According to HSE06 on r2SCAN geometries, an O atom (bonded to 1 In and 2 Ga; 3.94 Å from the defect) at an O vacancy (charge +2; the missing O was bonded to 2 In and 2 Ga; nearest metals Ga at 2.3 Å, In at 2.4 Å, Ga at 2.4 Å, In at 2.4 Å and Ga at 3.3 Å) in In-Ga-O in the amorphous phase (In:Ga at. ratio 1:2) (remark: such values missed their lab check; a learned potential made the glass) has a NQCC C_Q for ¹⁷O of 6.37 MHz.

At the r2SCAN+rVV10 level, the reaction B-N + H2S → B-SH + H-N of one molecule with one B-N bond in threefold-coordinated (sp²) amorphous BN (at one 1.48 Å bond picked for a low transition state and for a low product, with the attacked B bonded to 3 N, and the leaving N to 3 B at angles of 102° and 143° to the bond, at the transition state) (remark: the glass is a bond-switching model; the highest of 2 saddles) shows a net atomic charge on the attacked B (Bader) of 2.09 e, a net Bader charge on the departing N of -2.05 e, an AIM charge on the sulfur atom from the reactant molecule of -0.09 e and a transferred-H Bader charge of 0.13 e.

At the HSEsol level, Li substituting for Mg neighboring Sc substituting for Mg in rock-salt MgO (in its lowest form at each charge) (remark: the supercell may bias an open shell's anisotropy; not checked against measurements) shows a minimum dE_f/dε over defect orientations for biaxial tensile strain in the (001) plane, q = +1, EF at the VBM of -67 meV/%, a maximum dE_f/dε over defect orientations for biaxial tensile strain in the (001) plane, q = +1, EF at the VBM of -50 meV/%, a strain sensitivity of the defect formation energy under [110] uniaxial tensile stress, signed minimum over orientations (q = +1, Fermi level at VBM) of -40 meV/% and a max ∂E_form/∂ε for [110] uniaxial stress, tension positive, maximum taken over orientations, charge state q = +1, εF = VBM of -19 meV/%.

At the RPBE on r2SCAN geometries level, one impact of a neutral 25 eV Ar atom on β-Si3N4(0001) (6.0 NH2/nm², 6.0 NH/nm²) after adding 2.7 HCl/nm² (incident along the normal, aimed at a point 0.1 Å from the highest Si atom, on a line that passes 1.66 Å from H 4.3 Å above the top and 1.73 Å from N 3.3 Å above the top, slab at 0 K, at the moment of the greatest force on the projectile) (remark: not checked against measurements; one trajectory, not a mean) shows a potential energy referenced to the undisturbed surface and a distant projectile of 8.78 eV.

At the HISS level, an interstitial O2 molecule in amorphous Ga-Zn oxide (Ga:Zn = 5:1) (mean over sites beside voids) (remark: a learned potential made the glass; not checked against measurements, and a related check on crystals missed) shows an effective Hubbard correlation energy U of the defect of 0.30 eV.

According to LDA + Kubo-Greenwood on PBEsol geometries, silver atoms randomly occupying tungsten lattice sites in W [Im-3m] (3.0 per 100 lattice sites, atoms at rest, averaged over directions) (remark: spin-orbit coupling, which is left out, would probably raise it) has a residual electrical resistivity of 23.6 μΩ cm and a ρ_res/c (c = defect concentration) of 7.9 μΩ cm per % of sites.

At the r²SCAN level, La on Zr's site next to Sc on Hf's site in HfZrO4 [Pc] (polar orthorhombic phase, Hf and Zr in alternate (001) planes, charge 0) (remark: such values missed their lab check) shows an O 1s binding energy shift relative to defect-free bulk in the initial-state approximation (single atom 3.0 Å from the defect centre) of -0.15 eV, an O 1s binding energy shift relative to defect-free bulk in the initial-state approximation (single atom 3.2 Å from the defect centre) of -0.36 eV, an initial-state O 1s BE shift vs. pristine bulk (one atom at 3.6 Å from the defect center, lower-valued of 2 distinct environments there) of -0.29 eV, an O 1s BE shift vs. defect-free bulk in the initial-state approximation (single atom 3.6 Å from the defect centre, higher-valued of 2 environments at this distance) of 0.42 eV, an O 1s binding energy shift relative to defect-free bulk in the initial-state approximation (single atom 3.7 Å from the defect centre) of 0.01 eV and an O 1s binding energy shift relative to defect-free bulk in the initial-state approximation (single atom 3.8 Å from the defect centre) of -0.14 eV.

According to HSE06 on r2SCAN geometries, an O atom (bonded to 2 Ga and 1 Zn; 2.87 Å from the defect) (the lower in coupling of 2 such) at an O vacancy holding one H (charge +1; as H on metal; the missing O was bonded to 1 Ga and 3 Zn; nearest metals Ga at 1.8 Å, Zn at 2.0 Å, Zn at 2.3 Å, Zn at 2.8 Å and Ga at 3.4 Å) in amorphous indium gallium zinc oxide with an atomic ratio of In:Ga:Zn = 1:3:6 (remark: such values missed their lab check; a learned potential made the glass) has a NQCC C_Q for ¹⁷O of 5.07 MHz.

According to one-shot HSE06 on r2SCAN+rVV10 orbitals and geometries, a free-standing (101) film of 6 cation layers cut from tetragonal (P42/nmc) Hf0.5Zr0.5O2 (indexed on a 3.6 × 3.6 × 5.2 Å cell, Hf and Zr in alternate planes, bare, doped with 1 Be for Hf and 1 O vacancy per 45 Å² cell, dopants in the outermost cation layer) (remark: the same calculation in r2SCAN+rVV10 missed its lab check; the doped film is only metastable; the doped film is only metastable with the dopants in the middle; includes a rearrangement of a face with the dopants in the middle) has an energy change on moving Be from the film's middle to the site, negative if favorable of -1.486 eV per Be.

At the r2SCAN+rVV10 on r2SCAN geometries level, atomic Ir incorporated interstitially in a-C:H ([H] = 36 at.%) (charge -1, Fermi level at mid-gap, mean over cells' lowest sites) (remark: not checked against measurements; the glass is a bond-switching model; charge or spin leaves the guest in some cells) shows a solution energy relative to bulk Ir of 2.21 eV and a solution energy relative to an isolated Ir atom of -5.36 eV.

According to rev-vdW-DF2, crystalline Bi(O2CCF3)3 (molecules joined by long bonds, space group P21/c, 4 formula units per primitive cell) has a density of 3.146 g/cm3, a unique-axis cell parameter of 8.604 Å and a lowest Γ-point optical phonon wavenumber of 14 cm^-1.

According to HSE06 at r2SCAN's lattice, N substituting for O neighboring N substituting for O in baddeleyite (ZrO2) (charge +2, at a 3-fold site of O, C1 symmetry) (remark: the ground state's spin is unsure) has a nitrogen–nitrogen bond distance in the defect centre of 1.252 Å.

At the r²SCAN level, nickel on the indium sublattice at the P-core 30° Shockley partial dislocation in InP [F-43m] (Burgers vector 1/6⟨112⟩, line along ⟨110⟩, glide plane (111), core structure: glide set, with its core atoms paired along the line, one defect per 16.7 Å of line) shows a Ni nearest-neighbour distance at the dislocation core (q = -1) of 2.27 Å, a Löwdin atomic charge of Ni at the dislocation core (defect charge state -1) of 0.82 e, a Hirshfeld moment on the Ni atom at the dislocation core (q = -1) of 1.24 μ_B, a distance of the lowest-energy site from the dislocation core centre, charge state -1 of 2.1 Å and a ΔV/V (Voronoi) of its most favorable site in the clean core (q = -1) of 0.2 %.

At the PBEsol on HSE06 geometries level, Fe substituting for Ga neighboring Sn substituting for Ga in wurtzite GaN [P63mc] (charge 0, spin 2, about Cs symmetry, nucleus: Ga with 4 N at 1.92 to 1.96 Å, 3.08 Å from the atom with the most spin, mean of 2 alike) shows a ⁶⁹Ga quadrupole coupling constant of -6.50 MHz and a spin density integrated over the atom's Voronoi cell of 0.009 electrons.

At the rev-vdW-DF2 on r2SCAN+rVV10 geometries level, the reaction Zn-O + H2 → Zn-H + H-O of one molecule with one Zn-O bond in ZnSnO3 in the amorphous state (at one 2.07 Å bond picked as typical, with the attacked Zn bonded to 4 O, and the leaving O to 3 Zn and 1 Sn at angles of 80°, 109° and 125° to the bond) (remark: the same calculation in r2SCAN+rVV10 missed its lab check on reaction energies; a learned potential made the glass; other bonds change too; the search is unsure in glasses with a metal; reducing the cations instead may be far more favourable; the energy may include a settling of the glass) shows a ΔrE relative to the infinitely separated molecule and glass, negative if exoergic of 1.64 eV.

According to ωB97M-V/C-PCM//B3LYP-D4, the Ti-N bond cleavage of Ti(OH)3-NHTi(OH)3 by aqueous HO2⁻ with retention of its O-O bond, as a cluster model of the oxidised surface of a nitride of Ti (3 further explicit waters, etchant at 1 mol/L, a path on which the metal first binds the new group) (remark: this method missed its lab check; includes the metal's uptake of water; the metal may hold too few waters; forms with a further bridge, which can be much lower, were left out) has a Gibbs free energy of the reactant complex relative to the separated reactants at 25 °C of -88.0 kJ mol⁻¹, an activation free energy from the separated reactants to the first transition state (Ti–O bond formation) at 25 °C of -80.6 kJ mol⁻¹, a free energy of intermediate 1 (bond not yet cleaved, new ligand other than water bound to the metal) at 25 °C with respect to the separated reactants of -79.0 kJ mol⁻¹, a ΔG of the second intermediate vs. separated reactants (bond intact, new ligand other than H2O on the metal, 25 °C) of -108.3 kJ mol⁻¹, a Gibbs free energy of TS3 (H transfer) relative to the separated reactants at 25 °C of -106.2 kJ mol⁻¹ and a Gibbs free energy at 25 °C of the 3rd intermediate (bond uncleaved, newly coordinated non-aqua ligand on the metal) minus that of the isolated reactants of -127.2 kJ mol⁻¹.

According to HSE, W substituting for Hf neighboring a H interstitial in monoclinic HfO2 [P21/c] (net spin 1 μB at charge 0 and 2 μB at charge -1) (remark: the host also self-traps holes; such barriers missed their lab check, and real ones can be far lower) has a Marcus barrier height for hole trapping at the defect with charge -1 of 2.22 eV.

According to GGA-PBEsol, held-flat layered hexagonal Al0.75Sc0.25N with O on the anion sublattice (6.25% of sites) and compensating vacancies on the cation sublattice (2.08% of sites) (clamped to the wurtzite phase's (0001) plane at -1% biaxial strain, one quasi-random Al35Sc12N45O3 cell) (remark: not checked against measurements) has an energy relative to the wurtzite film of 308.7 meV per formula unit.

At the transition-state theory on HSE06-D3(BJ)//r2SCAN+rVV10 with a CCSD(T) cluster correction level, the etch step (*O)3SiCl + HF(g) → (*O)2SiClF + *OH (HF breaking the Si-O back bond) on (101)-oriented SiO2 in the alpha-cristobalite phase with 4.9 surface Cl atoms per nm² (1.63 nm² cell) (remark: r2SCAN+rVV10 missed its lab check on barriers) shows a log10 of the forward rate per vacant site (s⁻¹) from the gas at a reactant partial pressure of 1 Torr and 25 °C of -18.3, a log10 of the forward rate per vacant site (s⁻¹) from the gas at a reactant partial pressure of 1 Torr and 250 °C of -9.5, a log10 of the forward rate per vacant site (s⁻¹) from the gas at a reactant partial pressure of 1 Torr and 600 °C of -4.7 and a log10(k/s⁻¹) for barrier crossing from the adsorbed state at 25 °C of -11.3.

At the r²SCAN level, one additional Ir atom in an sp²-bonded amorphous BN network (charge 0, mean over cells' lowest sites) (remark: this method missed its lab check; the glass is a bond-switching model; the guest binds to a flaw of the glass in some cells) shows a shortest Ir–X distance (X = any atom) of 1.99 Å.

According to HSE, V_Si near the Si4O5N2/Si(001) interface (3.3 Å into the Si from interface 2, at a site bonded to 4 Si) (remark: one site in one model; a metastable level; includes a wider rearrangement of the stack; the carrier is trapped on other atoms nearby; its rebonding leaves an atom further out short of a bond; not converged with the cell's size; a broken-symmetry spin state; this method missed its lab check) has a (-1/-2) charge transition level above the a-Si4O5N2 VBM of 3.31 eV and a trap level (-1/-2) below EC of a-Si4O5N2 of 2.69 eV.

At the HSE06 on r2SCAN geometries level, an O atom (bonded to 1 In and 2 Ga; 1.78 Å from the defect) at interstitial H (charge -1; as a hydroxyl; nearest metals Ga at 2.6 Å, Ga at 2.7 Å, In at 2.7 Å, In at 2.8 Å and In at 3.2 Å) in amorphous indium gallium zinc oxide with an atomic ratio of In:Ga:Zn = 3:1:1 (remark: such values missed their lab check; a learned potential made the glass; metals trap two of the electrons, and in HSE06 such forms are almost never as stable as charge +1; the sign means little, as η is near 1) shows a NQCC C_Q for ¹⁷O of -3.81 MHz.

At the r2SCAN + T-matrix and Boltzmann transport level, Ti substituting for C in 4H-SiC (4H polytype, hexagonal (h) C site, charge +1, 1 unpaired electron, Ti relaxed off the site, like an interstitial beside a vacancy, no free-carrier scattering, 1e20 defects/cm³, averaged over directions) (remark: this method missed its lab check on dopants that give free carriers; the defect's scattering is probably a little low; leaves out scattering by the defect's spin or reorientation) shows a lattice contribution to thermal conductivity at room temperature including boundary scattering with Lb = 20 nm of 20.8 W m-1 K-1, a lattice contribution to thermal conductivity at room temperature including boundary scattering with Lb = 100 nm of 38.8 W m-1 K-1 and a lattice contribution to thermal conductivity at room temperature including boundary scattering with Lb = 1000 nm of 68.3 W m-1 K-1.

According to HISS, an O vacancy with added H and OH near the interface of nitrided SiO2 on the polar faces of 4H-SiC (0.9 Å into the amorphous SiO2 from interface 1, the Si face, (0001), of 4H-SiC against nitrided SiO2) (remark: one site in one model; a lower structure may be missing; the same calculation in HSE06 missed its lab check) has a (+2/0) charge transition level above the VBM of 4H-SiC of 1.39 eV.

At the r2SCAN+rVV10//rev-vdW-DF2 level, SiH3(ads) on Cl-precovered Mo(321) with an Cl areal density of 7.2 × 10^14 cm⁻² (1.11 nm² cell) (remark: the same calculation in rev-vdW-DF2 missed its lab check on clean surfaces) shows a formation energy (reference species: SiH4(g), H2(g)) of -2.07 eV and an adsorption energy difference from the bare surface (positive if weaker) of 0.67 eV.

According to optB86b-vdW on r2SCAN geometries, Ir substituting for Ta in TaC [Fm-3m] (rich limits set by the pure elements or spontaneous vacancies, ignoring other compounds) (remark: not checked against measurements) has a defect formation energy of dissolved Ir, Ta-rich chemical potentials, bulk Ir reference of 3.55 eV and a defect formation energy of dissolved Ir, C-rich chemical potentials, bulk Ir reference of 2.95 eV.

According to rev-vdW-DF2, CH2OH on the DMBD-covered Ru(0001) surface (1.3 DMBD nm⁻²) (1.59 nm² cell, dmbd: 2,3-dimethylbutadiene) (remark: this method missed its lab check on clean surfaces) has a reaction energy to form it from the gases CH4, H2O and H2 of 0.92 eV.

According to r²SCAN, an O atom (bonded to 4 In; 3.04 Å from the defect) at an O vacancy (charge 0; the missing O was bonded to 2 In and 1 Ga; nearest metals Ga at 1.6 Å, In at 1.9 Å, In at 2.6 Å, Ga at 3.1 Å and In at 3.6 Å) in In-Ga-O in the amorphous phase (In:Ga at. ratio 2:1) (remark: not checked against measurements; a learned potential made the glass; with the core hole its sign may differ) has an O 1s binding energy shift in the initial-state approximation, relative to the O mean in the pristine film of 0.01 eV and a defect-induced initial-state shift in the O 1s binding energy of the same atom of 0.15 eV.

According to RPBE//rev-vdW-DF2, SiH3 adsorbed on a PtSi(011) slab (axes b < a < c), Si-terminated and precovered with 6.3 Cl per nm² (1.58 nm² cell) (remark: the same calculation in rev-vdW-DF2 missed its lab check on clean surfaces; the surface itself rearranges) has a formation energy (reference species: SiH4(g), H2(g)) of 0.46 eV and an adsorption energy difference from the bare surface (positive if weaker) of 1.05 eV.

At the LAK on r2SCAN geometries level, an O atom (bonded to 3 Ga; 3.14 Å from the defect) at interstitial H (charge -1; as a hydroxyl; nearest metals Ga at 2.3 Å, Zn at 2.4 Å, Ga at 2.5 Å, Ga at 2.5 Å and Zn at 2.7 Å) in Ga-Zn-O in the amorphous phase (Ga:Zn at. ratio 2:1) (remark: such values missed their lab check; a learned potential made the glass; metals trap two of the electrons; includes a lasting rearrangement of the glass) shows a NQCC C_Q for ¹⁷O of 5.07 MHz.

At the r²SCAN level, F on O's site next to Si on Y's site in cubic Y2O3 [Ia-3] (charge 0, on the Y site with 6 O at 2.25 to 2.33 Å) shows a q_Bader(Y) for one atom 4.3 Å from the defect center of 2.15 e and a q_Bader(Y) for one atom 4.4 Å from the defect center of 2.16 e.

At the r2SCAN with a full core hole level, an O atom (neighbours Ga at 1.85 Å (which has 4 O), Ga at 1.89 Å (4 O), In at 2.13 Å (5 O); 2.38 Å from the defect) at an O vacancy (charge +2; the missing O was bonded to 1 In and 2 Ga; nearest metals Ga at 1.9 Å, In at 2.2 Å, Ga at 2.3 Å, Ga at 3.2 Å and Ga at 3.3 Å) in In-Ga-O in the amorphous phase (In:Ga at. ratio 1:5) (1 eV broadening, energy scale calibrated to ZnO's measured peak) (remark: not checked against measurements; a learned potential made the glass) shows a X-ray absorption cross-section σ at O K-edge peak 1 of 3 of 1.16 Mb, a peak absorption cross section at the oxygen K edge (2nd peak out of 3) of 0.84 Mb and a σ_abs at the 3rd of 3 O K-edge peaks of 0.82 Mb.